First-principles data

crystal; space group; case; functional; result; measured
B2 TiRu; Pm-3m; -; DFT (PBE); "cell length a 3.081 angstrom; D_calc 8.456 g/cm³; average nearest-neighbor distance ⟨dNN⟩ 2.668 angstrom; shortest interatomic distance 2.668 angstrom"; a = 3.067 Å (B2)
ordered Ga0.75Al0.25N; Pm; Si substitutional on N (Si_N) (site 3 of 4), 1 in 16; DFT (PBE); "cell length a 5.307 angstrom; b-axis lattice constant 3.216 angstrom; lattice parameter c 5.641 angstrom; doped-site bond distance d_avg, averaged over the 4 nearest neighbours 2.271 angstrom; ΔV_atom/V_atom 4.812 %"; -
GeSb2Se4; R3m; -; optB88-vdW; ΔHf -0.29 eV/atom; -
Ta3Nb2C5; C2/m; neutral C vacancy (site 2 of 3), 30-atom cell; revTPSS; D(E) averaged from about 0.4 eV below to about 0.4 eV above EF 0.345 states/eV per atom; -